## subsurface interstitial F under the Si-terminated tetragonal MoSi2(112) surface, the most weakly bound atom of an adsorbed layer of 9.7 F atoms/nm² (8 per cell), with the others left on the surface, most stable site up to 2.15 Å deep
rev-vdW-DF2 results
lowest of the three vibrational frequencies of F (host atoms fixed): 245 cm^-1
vibrational wavenumber of F in the frozen host (intermediate mode of three): 320 cm^-1
vibrational wavenumber of F in the frozen host (highest of its three modes): 468 cm^-1